Relaxed structures from a DFT study of these cases:
- Ti in place of one Ni atom 1.4 Å below the Al-terminated NiAl(100) surface
- Ti in place of one Ni atom 4.3 Å below the Al-terminated NiAl(100) surface

They can include metastable forms, forms that only their symmetry keeps from distorting, and reference structures, such as a clean host or a free molecule. Many lattices were held, and may come from another functional. Learned potentials proposed many of the starting structures, and made any amorphous part.

A slab (40 Al, 31 Ni and 1 Ti atoms), relaxed in rev-vdW-DF2 with the first 24 atoms held:
72
Lattice="8.1419 0 0 0 8.1419 0 0 0 25" pbc="T T F"
Al 2.035 0 5.5
Al 6.106 0 5.5
Al 0 2.035 5.5
Al 4.071 2.035 5.5
Al 2.035 4.071 5.5
Al 6.106 4.071 5.5
Al 0 6.106 5.5
Al 4.071 6.106 5.5
Ni 0 0 6.939
Ni 4.071 0 6.939
Ni 2.035 2.035 6.939
Ni 6.106 2.035 6.939
Ni 0 4.071 6.939
Ni 4.071 4.071 6.939
Ni 2.035 6.106 6.939
Ni 6.106 6.106 6.939
Al 2.035 0 8.379
Al 6.106 0 8.379
Al 0 2.035 8.379
Al 4.071 2.035 8.379
Al 2.035 4.071 8.379
Al 6.106 4.071 8.379
Al 0 6.106 8.379
Al 4.071 6.106 8.379
Ni 0 0 9.84
Ni 4.071 0 9.848
Ni 2.031 2.04 9.824
Ni 6.106 2.035 9.837
Ni 0 4.071 9.845
Ni 4.071 4.071 9.84
Ni 2.036 6.107 9.837
Ni 6.111 6.102 9.824
Al 2.032 0.002 11.254
Al 4.069 2.039 11.254
Al 8.133 2.038 11.258
Al 2.032 4.08 11.258
Al 6.109 4.062 11.258
Al 0.009 6.104 11.258
Al 4.073 6.103 11.255
Al 6.11 8.14 11.255
Ni 2.027 2.043 12.636
Ni 6.114 6.098 12.637
Ni 0 0 12.689
Ni 4.071 0 12.674
Ni 6.094 2.023 12.686
Ni 0 4.071 12.734
Ni 4.071 4.071 12.689
Ni 2.048 6.119 12.686
Al 2.028 0.065 14.132
Al 0.002 2.017 14.135
Al 4.005 2.042 14.132
Al 2.054 4.069 14.135
Al 6.087 4.072 14.136
Al 4.136 6.099 14.132
Al 8.14 6.126 14.135
Al 6.113 8.077 14.132
Ni 4.071 -0.001 15.514
Ni 6.051 1.98 15.478
Ni 2.09 6.161 15.479
Ni 0 0.001 15.582
Ni 4.069 4.071 15.583
Ni 1.879 2.193 15.846
Ni 6.261 5.95 15.844
Ti 0 4.07 15.923
Al 2.107 0.031 16.993
Al 4.04 1.963 16.994
Al 4.1 6.179 16.995
Al 6.033 8.111 16.995
Al 7.942 1.825 17.209
Al 5.895 3.873 17.207
Al 2.245 4.27 17.211
Al 0.197 6.318 17.206

A slab (40 Al, 31 Ni and 1 Ti atoms), relaxed in rev-vdW-DF2 with the first 24 atoms held:
72
Lattice="8.1419 0 0 0 8.1419 0 0 0 25" pbc="T T F"
Al 2.035 0 5.5
Al 6.106 0 5.5
Al 0 2.035 5.5
Al 4.071 2.035 5.5
Al 2.035 4.071 5.5
Al 6.106 4.071 5.5
Al 0 6.106 5.5
Al 4.071 6.106 5.5
Ni 0 0 6.939
Ni 4.071 0 6.939
Ni 2.035 2.035 6.939
Ni 6.106 2.035 6.939
Ni 0 4.071 6.939
Ni 4.071 4.071 6.939
Ni 2.035 6.106 6.939
Ni 6.106 6.106 6.939
Al 2.035 0 8.379
Al 6.106 0 8.379
Al 0 2.035 8.379
Al 4.071 2.035 8.379
Al 2.035 4.071 8.379
Al 6.106 4.071 8.379
Al 0 6.106 8.379
Al 4.071 6.106 8.379
Ni 4.075 0.006 9.838
Ni 2.038 2.038 9.827
Ni 6.101 2.042 9.843
Ni 8.137 4.065 9.834
Ni 2.039 6.1 9.84
Ni 6.105 6.106 9.834
Ni 0.001 8.132 9.835
Ni 4.07 4.082 9.851
Al 6.107 0.007 11.257
Al 4.071 2.05 11.265
Al 8.137 2.022 11.252
Al 2.022 4.071 11.266
Al 6.107 4.076 11.269
Al 0.001 6.08 11.258
Al 4.073 6.127 11.269
Al 2.043 8.139 11.253
Ni 4.067 0.032 12.693
Ni 2.016 2.017 12.66
Ni 6.123 2.016 12.703
Ni 0.004 4.013 12.73
Ni 4.041 4.113 12.678
Ni 2.018 6.121 12.697
Ni 6.129 6.147 12.691
Ni 0.017 8.106 12.657
Al 4.027 2.069 14.106
Al 6.092 4.101 14.072
Al 0.005 6.064 14.14
Al 4.078 6.137 14.121
Al 1.977 0.032 14.183
Al 0.043 1.957 14.161
Al 2.019 4.073 14.157
Al 6.18 8.14 14.172
Ni 6.059 2.114 15.437
Ni 4.078 0.051 15.51
Ni 4.129 4.098 15.561
Ni 6.078 6.041 15.627
Ni 2.087 6.097 15.558
Ni 2.13 2.219 15.741
Ti 8.005 3.895 16.054
Ni 0.001 0.947 16.431
Al 0.046 6.55 16.803
Al 6.007 0.005 16.966
Al 2.127 0.126 16.984
Al 4.196 2.073 17.064
Al 3.988 6.294 17.055
Al 2.23 4.206 17.17
Al 5.734 4.463 17.468
Al 6.856 2.236 17.961

A slab (40 Al, 31 Ni and 1 Ti atoms), relaxed in rev-vdW-DF2 with the first 24 atoms held:
72
Lattice="8.1419 0 0 0 8.1419 0 0 0 25" pbc="T T F"
Al 2.035 0 5.5
Al 6.106 0 5.5
Al 0 2.035 5.5
Al 4.071 2.035 5.5
Al 2.035 4.071 5.5
Al 6.106 4.071 5.5
Al 0 6.106 5.5
Al 4.071 6.106 5.5
Ni 0 0 6.939
Ni 4.071 0 6.939
Ni 2.035 2.035 6.939
Ni 6.106 2.035 6.939
Ni 0 4.071 6.939
Ni 4.071 4.071 6.939
Ni 2.035 6.106 6.939
Ni 6.106 6.106 6.939
Al 2.035 0 8.379
Al 6.106 0 8.379
Al 0 2.035 8.379
Al 4.071 2.035 8.379
Al 2.035 4.071 8.379
Al 6.106 4.071 8.379
Al 0 6.106 8.379
Al 4.071 6.106 8.379
Ni 4.071 0 9.83
Ni 6.104 2.038 9.835
Ni 2.056 2.056 9.831
Ni 0 4.071 9.83
Ni 4.071 4.071 9.839
Ni 2.038 6.104 9.835
Ni 6.086 6.086 9.831
Ni 0 0 9.89
Al 2.101 0.015 11.232
Al 0.015 2.101 11.232
Al 8.126 6.04 11.233
Al 6.04 8.126 11.233
Al 4.092 2.048 11.289
Al 2.047 4.092 11.289
Al 6.094 4.05 11.29
Al 4.05 6.094 11.29
Ni 4.069 0 12.702
Ni 2.052 2.052 12.708
Ni 0 4.07 12.703
Ni 4.071 4.071 12.735
Ni 6.089 6.089 12.709
Ti 0 0 12.815
Ni 6.169 1.973 12.759
Ni 1.973 6.169 12.759
Al 4.099 2.054 14.222
Al 6.089 4.042 14.221
Al 2.053 4.099 14.222
Al 4.041 6.089 14.221
Al 2.191 0.108 14.273
Al 0.107 2.192 14.273
Al 8.035 5.948 14.271
Al 5.948 8.036 14.271
Ni 8.139 8.14 15.444
Ni 6.209 1.933 15.591
Ni 1.932 6.209 15.592
Ni 4.071 4.072 15.737
Ni 4.07 0.002 15.86
Ni 2.154 2.154 15.874
Ni 0.001 4.07 15.86
Ni 5.989 5.991 15.868
Al 1.959 0.032 17.084
Al 0.031 1.959 17.084
Al 4.211 2.043 17.13
Al 6.1 3.935 17.128
Al 2.042 4.211 17.13
Al 3.934 6.102 17.128
Al 8.109 6.181 17.085
Al 6.181 8.11 17.085
